amorphous InGaZnO_x (In/Ga/Zn molar ratio 2/1/2), H atom (neighbours Ga at 1.60 Å (which has 3 O), Ga at 2.12 Å (4 O); nearest O at 2.48 and 2.58 Å) at interstitial H (charge -1; as H on metal; nearest metals Ga at 1.6 Å, Ga at 2.1 Å, Zn at 2.9 Å, Ga at 3.2 Å and Ga at 3.2 Å)
functional: HSE06 on r2SCAN geometries
remark: such values missed their lab check, which had only other elements; a learned potential made the glass; usually not the lowest form at this charge
electric quadrupole coupling constant C_Q of the ²H nucleus: 0.079 MHz
electric-field-gradient (EFG) asymmetry η: 0.07

β-MoSi2 (space group P6222), interstitial Al
functional: HSE06 + a hydrogenic model with r2SCAN's band mass
remark: an unsure finite-size correction; a lower state may be missing; the guest may have taken a host atom's site; this method missed its lab check
(0/+) defect level above the top of the valence band: 0.54 eV
(0/+) defect level below the bottom of the conduction band: 0.00 eV

the reaction Mo(NH)Cl* → Mo(NH)* + Cl* on Mo/N-terminated β-Mo2N(001)
functional: harmonic transition-state theory on optB88-vdW//rev-vdW-DF2
remark: the same calculation in rev-vdW-DF2 missed its lab check on barriers
log10 of the forward rate constant in s⁻¹ at 200 °C: 2.1
log10 of the forward rate constant in s⁻¹ at 300 °C: 3.9
log10 of the forward rate constant in s⁻¹ at 400 °C: 5.1

wurtzite Al₀.₇₅Sc₀.₂₅N(0001) thin-film capacitor with its top and bottom Cr(111) electrodes shorted together, 8 cation planes thick, ordered alloy with zigzag chains of the rarer cation, bcc Cr strained to fit the film, abrupt single-domain model, at the interface that the polarization points toward
functional: r2SCAN+rVV10
remark: not checked against measurements; the electrode is strained by up to 7.1%; an electrode reconstructed
N(film)–Cr(electrode) contacts per unit interface area: 5.6 per nm²
closest N(film)···Cr(electrode) contact: 2.07 Å
mean interfacial bond length between film N and electrode Cr: 2.15 Å
Al(film)–Cr(electrode) contacts per unit interface area: 22.3 per nm²
closest Al(film)···Cr(electrode) contact: 2.47 Å
mean interfacial bond length between film Al and electrode Cr: 2.65 Å

fluorinated (-111) facet of m-ZrO₂ carrying 18.0 F per square nanometre, ligand transfer F* + BCl3 → Cl* + BFCl2, which hands Cl to a top Zr atom (originally bonded to 5 F and 3 O; already with 2 Cl in place of as many F), simulation cell with a 1.33 nm² cross-section parallel to the surface
functional: rev-vdW-DF2//r2SCAN+rVV10
remark: not checked against measurements; the starting surface has a lower form; the surface is metastable, as it has a lower form
E_ads before reaction (negative = bound): -0.39 eV

reaction Ru(CH2CHCHCH2)(PhEt)* → Ru(cyclo[C(CHCH3)CHCHCHCHCH])(CH2CHCHCH2)* + H* on Ru(0001) precovered with 3.8 NH per nm², 1.59 nm² cell, PhEt: ethylbenzene
functional: r2SCAN+rVV10//rev-vdW-DF2
remark: the same calculation in rev-vdW-DF2 missed its lab check on clean surfaces' barriers
activation barrier relative to the adsorbed reactant: 0.03 eV
transition-state energy relative to the gas-phase reactant: -2.48 eV
change in transition-state energy from the clean surface, with both energies relative to the gas: 0.97 eV

gaseous tetraethoxysilane (Si(OEt)4), C atom (bonded to 3 H and C; one of 4 alike), free molecule
functional: HSE06 ΔSCF on r2SCAN+rVV10 geometries
C 1s binding energy (referenced to the vacuum level, calibrated to one measured line): 290.44 eV
C 1s BE shift from C with 4 bonded H neighbors in CH₄ vapor: -0.40 eV

Al3 V1 (space group No. 139), aluminum-on-vanadium antisite defect, D0_22 structure
functional: RPBE + dilute-defect thermodynamics with r2SCAN vibrations
remark: not checked against measurements
log10 ceq (per lattice site) at 400 °C, stoichiometric composition: -12.3
log₁₀ of the thermal-equilibrium defect concentration per lattice site at 400 °C for an 0.2 at.% Al excess: -4.8
log₁₀ of the thermal-equilibrium defect concentration per lattice site at 400 °C for an 0.2 at.% V excess: -18.0

amorphous In-Zn oxide (In:Zn = 1:1), O atom (bonded to 3 In and 1 Zn; 3.40 Å from the defect) at an O vacancy holding two H (charge +2; as one H on metal and a hydroxyl; the missing O was bonded to 2 In and 1 Zn; nearest metals Zn at 1.9 Å, In at 2.0 Å, In at 2.3 Å, In at 3.2 Å and In at 3.4 Å)
functional: r²SCAN
remark: such values missed their lab check; a learned potential made the glass
¹⁷O C_Q: -1.37 MHz
electric-field-gradient (EFG) asymmetry η: 0.83

Ta in place of one Mo atom 4.0 Å below the stepped Mo(321) surface
functional: r2SCAN+rVV10 on rescaled rev-vdW-DF2 geometries
remark: the same calculation in rev-vdW-DF2 missed its lab check on pure metals
substitution energy E_sub (Ta on the Mo site, elemental solid reference states): -0.54 eV

free-standing (001) slab of monoclinic (P21/c) HfO₂ with 4 cation layers, in-plane lattice constants optimized, areas taken before relaxation, unpassivated
functional: one-shot HSE06 on r2SCAN+rVV10 orbitals and geometries
remark: not checked against measurements; the film left that phase as it relaxed, and what it became depends on the search; the k-mesh can miss a band edge
E_vac − E_VBM averaged over both surfaces: 9.31 eV
electron affinity χ (two-surface average): 2.82 eV
theoretical band gap (counting any surface states): 6.49 eV

P-doped silica glass (PSG, atomic P/Si = 1/8, Si₃₂P₄O₇₄ supercell), reaction P-O + H2 → P-H + H-O of one molecule with one P-O bond, attack on P in one PO4 unit, breaking a representative 1.55 Å bond to the O that bridges 1 P and 1 Si at 145°
functional: r2SCAN on r2SCAN+rVV10 geometries
remark: not checked against measurements; the glass is a bond-switching model
reactant complex energy with respect to the isolated molecule and the empty glass: 0.26 eV

one Cr atom on free-standing pristine monolayer 1H-MoS2, at the transition state for passing through
functional: r2SCAN+rVV10
distance of the atom from the monolayer mid-plane: 0.62 Å
net Bader charge of Cr: 0.91 e
Hirshfeld spin population of Cr, N↑ − N↓: 0.51 Bohr magnetons
M_tot: 0 Bohr magnetons
shortest Cr–S interatomic distance: 2.16 Å
shortest Cr–Mo interatomic distance: 2.17 Å

C1 Si1 (space group No. 216), slip by 1/2[110] on the (001) plane, glide plane in the 1.09 Å interlayer gap
functional: r²SCAN
modulus of the Burgers vector for this slip: 3.080 Å

reaction Ti(CH3)Cl3(g) + 13/2 [AlH(CH3)2]2(g) → Al3Ti(s) + 7 Al(CH3)3(g) + 3 Al(CH3)2Cl(g) + 13/2 H2(g)
functional: ωB97M(2) with measured sublimation enthalpies and rev-vdW-DF2's formation energy of the solid
remark: the same calculation in ωB97M-V missed its lab check
enthalpy change of the reaction at 298 K: 1.89 eV

single Al-for-Zr substitution 4.3 Å under the terminating Si plane of ZrSi₂(021), axes c < a < b
functional: rev-vdW-DF2
vertical position of Al above the clean surface's outermost atoms: -4.29 Å
distance of Al from the ideal lattice position: 0.35 Å
Al–Si nearest-neighbour distance: 2.57 Å
net Bader charge of Al: 1.59 e
max. host atom displacement: 0.09 Å